Simulation summary

Compound & Symmetry & observed & Theory & r2SCAN-calculated gap including spin-orbit effects [eV] \\
\hline
RbTaF6 & R-3 & - & r²SCAN+SOC & 6.99 \\
monoclinic Ga$_2$O$_{16}$P$_5$Rb & Pc & - & r²SCAN+SOC & 5.51 \\
guanine (C5H5N5O) & P21/c & - & r²SCAN+SOC & 3.16 \\
β-AgO$_3$V & C2/m & - & r²SCAN+SOC & 2.13 \\
C5H5N5O2 & P-1 & - & r²SCAN+SOC & 1.79 \\
triclinic C$_{24}$H$_{16}$F$_4$N$_2$O$_4$ & P$\bar{1}$ & - & r²SCAN+SOC & 3.24 \\
trigonal BaCs$_3$H$_9$Mg$_2$ & P$\bar{3}$m1 & - & r²SCAN+SOC & 3.02 \\
AsS2 & C2/m & - & r²SCAN+SOC & 1.21 \\
monoclinic Al$_2$Te$_3$ & Cc & Al2Te3 (phase not stated): band gap = 2.5 eV & r²SCAN+SOC & 1.68 \\
Rb3ScSb2 & Ibam & - & r²SCAN+SOC & 1.17 \\
HfZrRh2Sb2 & R3m & - & r²SCAN+SOC & 1.22 \\
tetragonal Ga$_2$Po$_4$Ra & I422 & - & r²SCAN+SOC & 0.00 \\
BaBi2Mo4O16 & C2/c & - & r²SCAN+SOC & 3.01 \\
cubic At$_6$Rb$_2$Zr & Fm$\bar{3}$m & - & r²SCAN+SOC & 1.07 \\
YInTeO6 & P312 & - & r²SCAN+SOC & 3.50 \\
triclinic C$_{18}$H$_{12}$Cl$_3$OP & P$\bar{1}$ & - & r²SCAN+SOC & 3.75 \\
triclinic C$_{24}$H$_{16}$FeN$_{10}$Se$_2$ & P$\bar{1}$ & - & r²SCAN+SOC & 1.39 \\
monoclinic Hg$_2$O$_4$S & P2/c & - & r²SCAN+SOC & 2.42 \\
rhombohedral H$_9$K$_2$Mg$_3$Rb & R$\bar{3}$m & - & r²SCAN+SOC & 3.46 \\
triclinic AlBiBr$_6$ & P$\bar{1}$ & - & r²SCAN+SOC & 2.26 \\
triclinic BaCaLaO$_6$Sb & P$\bar{1}$ & - & r²SCAN+SOC & 4.38 \\
Pb4ScTa3O13 & R3m & - & r²SCAN+SOC & 1.98 \\
C10H10Br2O2 & Cc & - & r²SCAN+SOC & 1.81 \\
C16H16I2O14Zn2 & C2 & - & r²SCAN+SOC & 3.41 \\